compound, space group, case, theory, result, lab value
Pd₃W, "P6₃/mmc, no. 194", spin-restricted, r2SCAN meta-GGA, density 14.05 g/cm³; cohesive energy 5.01 eV/atom; states at Fermi level 0.732 per eV per atom, -
Ni9Al6Si10, R3m, -, r2SCAN meta-GGA, density 4.93 g/cm³; energy above competing phases 16 meV/atom; cohesive energy 4.91 eV/atom; states at Fermi level 0.20 per eV per atom, -
Hf2ZrC2F2, R-3m, -, r2SCAN meta-GGA, density 9.22 g/cm³; cohesive energy 7.10 eV/atom; states at Fermi level 0.184 per eV per atom, -
IrSnGaPdTe₂, "P2₁/c, no. 14", -, r2SCAN+rVV10, density 9.46 g/cm³; cohesive energy 4.33 eV/atom, -
Cd₂AgTlSe₄, "I4̄2m, no. 121", -, r2SCAN meta-GGA, density 6.09 g/cm³; energy above competing phases 7 meV/atom; cohesive energy 2.65 eV/atom, -
half-Heusler RhHfAs, -, -, r2SCAN meta-GGA, density 10.72 g/cm³; energy above competing phases -92 meV/atom; cohesive energy 5.96 eV/atom, -
Ir₂Y, "P6₃/mmc, no. 194", -, r2SCAN meta-GGA, density 14.72 g/cm³; cohesive energy 6.98 eV/atom; states at Fermi level 0.227 per eV per atom, -
AlScGe₃O₉, "P1̄, no. 2", -, r2SCAN meta-GGA, density 5.24 g/cm³; energy above competing phases 57 meV/atom; cohesive energy 5.61 eV/atom, -
GaIr₄Nb₃, "I4/mmm, no. 139", -, BEEF-vdW, density 14.62 g/cm³; energy above competing phases 119 meV/atom; states at Fermi level 0.65 per eV per atom, -
V₂HgO₆, "C2/m, no. 12", -, r2SCAN+D4, density 6.03 g/cm³; energy above competing phases -15 meV/atom, -
Co5NiGeSi, Pmmn, -, r2SCAN meta-GGA, density 8.61 g/cm³; energy above competing phases 56 meV/atom; cohesive energy 4.73 eV/atom; states at Fermi level 0.65 per eV per atom, -
InCl, "I4̄2m, no. 121", -, r2SCAN+rVV10, density 4.45 g/cm³; energy above competing phases 29 meV/atom; cohesive energy 2.96 eV/atom, "InCl (P213): density = 4.2 g/cm³, cohesive energy = 2.95 eV per atom"